r²SCAN+rVV10 predicts that a surface N atom (bonded to 2 Si, and to C of the adsorbate; 0.2 Å below the adsorbate-free surface's top heavy atom) beside reacted acetic acid (split into C2H3O (on N and Si) and OH (on Si)) on clean β-Si3N4(0001) surface (0.67 nm⁻² coverage) (remark: the surface is metastable, as it has a lower form; other products may be lower) has a N-Si bond distance of 1.81 Å and an interatomic distance of the N-C bond (substrate to adsorbate) of 1.33 Å.